First-principles data

r2SCAN run on orthorhombic Pd3Sr3Zn(010) slab (Cmcm), terminated by 2 Sr, with Pd beneath finished: direction-averaged surface stress (tensile positive) = 1.2 N/m
r2SCAN run on AlB2-type B2Sc(10-11) slab (P6/mmm), B-terminated, with Sc beneath finished: direction-averaged surface stress (tensile positive) = 1.8 N/m
r2SCAN run on Ni3AuSi6 (R-3m), (01-12) surface, ending in Si over Si and NiSi finished: direction-averaged surface stress (tensile positive) = -0.5 N/m
r2SCAN+rVV10 run on tetragonal MnSb2Sr(001) slab (P4/nmm), terminated by a half layer of Sb, with Sr beneath finished: direction-averaged surface stress (tensile positive) = 0.6 N/m
r2SCAN run on tetragonal NbPt2Zn(101) slab (P4/mmm), terminated by a half layer of Zn, with Pt beneath finished: direction-averaged surface stress (tensile positive) = 3.8 N/m
r2SCAN run on rhombohedral Ba6N6OOs2(0001) slab (R-3), Ba3OsN3-terminated, with O beneath finished: direction-averaged surface stress (tensile positive) = 0.5 N/m
r2SCAN run on B2 AuMg(111) slab (Pm-3m), terminated by a half layer of Au, with Mg beneath finished: direction-averaged surface stress (tensile positive) = 1.1 N/m
r2SCAN+rVV10 run on monoclinic AsBa2GaSn(100) slab (P21/m), As-terminated, with Ba beneath finished: direction-averaged surface stress (tensile positive) = 0.7 N/m
r2SCAN+rVV10 run on monoclinic Cl7Nb3Se5(10-1) slab (P21/m), terminated by 3 Se, with Cl beneath finished: direction-averaged surface stress (tensile positive) = 0.0 N/m
r2SCAN run on orthorhombic BaGa4Sr2(011) slab (Immm), terminated by a half layer of Ba, with Sr beneath finished: direction-averaged surface stress (tensile positive) = 0.1 N/m
r2SCAN run on triclinic Ni7PtSi8(010) slab (P-1), Ni-terminated, with Si, Ni and Si beneath finished: direction-averaged surface stress (tensile positive) = 1.7 N/m
r2SCAN run on tetragonal Mg4Ni(110) slab (I4/m), Mg-terminated, with Mg and Ni beneath finished: direction-averaged surface stress (tensile positive) = 0.7 N/m
r2SCAN+rVV10 run on orthorhombic CCsNS(010) slab (Pnma), CCsNS-terminated, with CCsNS beneath finished: direction-averaged surface stress (tensile positive) = 0.1 N/m
r2SCAN run on hexagonal CuInNd(10-10) slab (P-62m), Nd-terminated, with Cu beneath finished: direction-averaged surface stress (tensile positive) = 0.8 N/m
r2SCAN run on half-Heusler TiPtSn (F-43m), (110) surface, ending in TiPtSn over TiPtSn finished: direction-averaged surface stress (tensile positive) = 1.9 N/m
r2SCAN run on PbFCl-type ClOTb(001) slab, Cl-terminated, with Tb beneath (remark: 4f levels left out) finished: direction-averaged surface stress (tensile positive) = 2.0 N/m
r2SCAN run on orthorhombic Al2NiTb(001) slab (Cmcm), Al-terminated, with TbNi beneath finished: direction-averaged surface stress (tensile positive) = 1.2 N/m
r2SCAN run on hexagonal CuErSn(11-21) slab (P63/mmc), terminated by a half layer of Er, with CuSn beneath finished: direction-averaged surface stress (tensile positive) = 1.1 N/m
r2SCAN run on trigonal HfO9Sr3Ti2(10-10) slab (P-3m1), terminated by a half layer of O, with SrTiO, 2 O and SrHfO beneath finished: direction-averaged surface stress (tensile positive) = 0.9 N/m
r2SCAN run on orthorhombic V(210) slab (Pmma), V-terminated, with V beneath finished: direction-averaged surface stress (tensile positive) = 2.3 N/m
r2SCAN+rVV10 run on orthorhombic Ag2GeSTe2(110) slab (Cmc21), GeTeS-terminated, with Ag beneath finished: direction-averaged surface stress (tensile positive) = 0.1 N/m
r2SCAN run on cubic Cr4CuSe8Zn(110) slab (F-43m), terminated by a half layer of Se, with a half layer of Cr, a half layer of Se and CuZnCr2Se4 beneath finished: direction-averaged surface stress (tensile positive) = 0.2 N/m
r2SCAN run on Sm3Ru (Pnma), (001) surface, ending in Ru over Sm finished: direction-averaged surface stress (tensile positive) = -0.2 N/m
r2SCAN run on MnRhGe (Ima2), (110) surface, ending in half a plane of Rh over Mn finished: direction-averaged surface stress (tensile positive) = 0.0 N/m
r2SCAN run on rock-salt SSn(210) slab, terminated by a half layer of SSn, with SSn beneath finished: direction-averaged surface stress (tensile positive) = 0.4 N/m
r2SCAN run on MnAlGe (Pnma), (013) surface, ending in MnAlGe over MnAlGe finished: direction-averaged surface stress (tensile positive) = 1.7 N/m
r2SCAN run on anti-CdI2-type OTi2(0001) slab (P-3m1), terminated by a half layer of O, with Ti beneath finished: direction-averaged surface stress (tensile positive) = -0.4 N/m
r2SCAN run on PrCo2P2 (I4/mmm), (001) surface, ending in half a plane of Pr over P finished: direction-averaged surface stress (tensile positive) = 1.3 N/m
r2SCAN run on tetragonal CeCuSb2(100) slab (P4/nmm), CeCuSb2-terminated, with CeCuSb2 beneath finished: direction-averaged surface stress (tensile positive) = 0.6 N/m
r2SCAN run on orthorhombic LaPtZn3(001) slab (Cmcm), terminated by a half layer of Zn, with LaPtZn beneath finished: direction-averaged surface stress (tensile positive) = 0.3 N/m
r2SCAN run on tetragonal Ir8Mn(301) slab (I4/mmm), Ir8Mn-terminated, with Ir8Mn beneath finished: direction-averaged surface stress (tensile positive) = 3.9 N/m
r2SCAN run on tetragonal Nb2O6V(001) slab (P42/mnm), terminated by a half layer of VO2, with NbO2 beneath finished: direction-averaged surface stress (tensile positive) = 0.7 N/m